ordered In0.25Al0.75As (P-43m), Cd on the In site, chemically ordered alloy by r2SCAN meta-GGA → Bader charge of the Cd atom in charge state 0 0.53 e, Bader charge of the Cd atom in charge state -1 0.53 e